First-principles data

Crystal; Symmetry; System; Method; Remark; Result; experiment
Li3FeF6; R-3, #148; -; PBE; -; "D_calc 2.906 g/cc; mean nearest-neighbour distance 1.941 Å; unit-cell edge length a 8.603 Å; unit cell dimension c 10.20 Å; mean Fe-site bond distance (CN = 6) 1.955 Å"; -
FePI; Pmn21; -; PBEsol+U; -; average volume per atom 17.5 Å³ per atom; -
YLuSi2O7; C2; +2% uniaxial strain along [001]; PBE; -; average electron effective mass 0.47 m₀; -
ordered In0.4Ga0.6P0.8As0.2; Imm2, #44; ε_biax = +1.6% in the (010) plane; revPBE; -; theoretical lowest direct bandgap 0.601 eV; -
IrNiGe; P63/mmc, #194; -; PET-OMat-S (machine-learned potential); -; average volume per atom 13.7 Å³ per atom; -
zinc-blende CdS; F-43m; -; PBE; -; theoretical lowest direct bandgap 1.021 eV; band gap = 2.42 eV (sphalerite, 298 K)
Ta2N; P-31m, #162; -; PBEsol; -; average volume per atom 13.1 Å³ per atom; -
ordered Nb0.5Ta0.5C; P4/mmm, #123; -; LDA; -; lowest optical phonon frequency at Γ (imaginary shown as negative) 181.6 cm⁻¹; -
ordered Ba0.5Sr0.5ZrO3; Amm2, #38; -; SevenNet-l3i5 (machine-learned potential); without LO-TO splitting; highest-frequency Γ mode without LO–TO splitting 723 cm⁻¹; -
ordered Mg0.5Zn0.5O; P3m1, #156; -3% axial strain along [0001] at fixed cross-section; rigid-ion Morse (force field); without LO-TO splitting; highest-frequency Γ mode without LO–TO splitting 654 cm⁻¹; -
CoPtGe2Si2; R-3m, #166; -; SevenNet-l3i5 (machine-learned potential); -; average volume per atom 15.4 Å³ per atom; -
ZrTaSnSe6; P3m1, #156; under uniaxial strain of +1% in the [11-20] direction; LAK; -; electronic density of states near the Fermi level (within about 0.2 eV) 0.294 states/eV per atom; -
ordered Zr0.5Ti0.5S2; P-3m1, #164; -; PBE+D3(BJ); -; "elastic stiffness coefficient c44 15.95 GPa; ν_VRH 0.198"; -
hcp Ag; P63/mmc, #194; ε_biax = +0.75% in the (0001) plane; PBE; -; "electronic density of states near the Fermi level (within about 0.2 eV) 0.294 states/eV per atom; mean magnitude of the group velocity on the Fermi surface 13.13 10⁵ m/s; strain energy per atom 0.894 meV per atom; average of the two in-plane principal stresses (tension taken as positive) 1.152 GPa"; -
Ti3NbCo12; Cmmm, #65; ε_biax = -0.75% in the (010) plane; LDA; -; electronic density of states near the Fermi level (within about 0.4 eV) 1.282 states/eV per atom; -
YGdO3; P3m1, #156; under uniaxial strain of -1% in the [1-100] direction; PBEsol; -; net magnetic moment μ 1.40 μ_B/atom; -
Ti2Ni2In; P42/mnm; -; PBE; -; net magnetic moment μ 0.00 μ_B/atom; -
LaY2ScO6; P3m1, #156; -; MACE-MPA-0 (machine-learned potential); -; lowest optical phonon frequency at Γ (imaginary shown as negative) 61.81 cm⁻¹; -
AuAlSe2; -; two-dimensional structure, strained +0.75% along both in-plane axes; PBE0@PBE; doubtful; CBM depth below vacuum 4.11 eV; -
ordered Sn0.2Ge0.4Si0.4; R3m, #160; -; PET-OMAD-S (machine-learned potential); -; "isotropic shear modulus μ (Hill approximation) 30.14 GPa; Young's modulus E in the Hill approximation 78.29 GPa; elastic stiffness coefficient c11 104.2 GPa; elastic stiffness coefficient c12 41.05 GPa; elastic stiffness coefficient c13 43.21 GPa; elastic stiffness coefficient c33 121.4 GPa"; -
cubic SrTiO3; Pm-3m; -; PBE; -; "lowest optical phonon frequency at Γ (imaginary shown as negative) -135.0 cm⁻¹; average high-frequency dielectric constant 6.355"; electronic permittivity = 6.2 (square of refractive index)
La3ScO6; R-3, #148; -; SCAN; doubtful: it includes the strain energy of another functional's geometry; formation enthalpy -3.83 eV atom⁻¹; -
GeTi3O8; P312, #149; -4.5% axial strain along [0001] at fixed cross-section; GFN1-xTB (tight binding); doubtful; hole conductivity effective mass (directional harmonic mean) 2.945 m₀; -
SrCuN; P63/mmc, #194; -; r2SCAN; -; lowest optical phonon frequency at Γ (imaginary shown as negative) 101.4 cm⁻¹; -